Simulation summary

LAK on r²SCAN geometries gives an O atom (bonded to 2 Ga and 1 Zn; 3.42 Å from the defect) at an O vacancy (charge 0; the missing O was bonded to 2 Ga and 1 Zn; nearest metals Ga at 1.7 Å, Ga at 1.8 Å, Zn at 1.9 Å, Zn at 2.9 Å and Zn at 3.6 Å) in InGaZnO₄ (amorphous, low density, 5.24 g/cm³) (remark: such values missed their lab check; a learned potential made the glass) a ¹⁷O quadrupolar coupling constant C_Q of -3.51 MHz.
LAK on r²SCAN geometries predicts that an O atom (bonded to 3 Ga; 3.14 Å from the defect) at an O vacancy (charge 0; the missing O was bonded to 3 Ga; nearest metals Ga at 1.5 Å, Ga at 1.7 Å, Ga at 2.2 Å, Ga at 3.3 Å and Ga at 3.5 Å) in amorphous Ga2O3 (remark: such values missed their lab check; a learned potential made the glass) has a ¹⁷O quadrupolar coupling constant C_Q of 5.71 MHz.
HSE06 on r²SCAN geometries gives an O atom (bonded to 1 In, 1 Ga and 2 Zn at 1.86 to 2.24 Å) in amorphous InGaZnO_x (In/Ga/Zn molar ratio 4/2/3) (defect-free, melt-quenched sample 2) (remark: such values missed their lab check; a learned potential made the glass) a ¹⁷O quadrupolar coupling constant C_Q of 3.80 MHz.
r²SCAN with semicore states predicts that an O atom (bonded to 3 In at 2.09 to 2.17 Å) in amorphous InGaZnO_x (In/Ga/Zn molar ratio 3/1/1) (defect-free, melt-quenched sample 1) (remark: such values missed their lab check; a learned potential made the glass) has a ¹⁷O quadrupolar coupling constant C_Q of 4.26 MHz.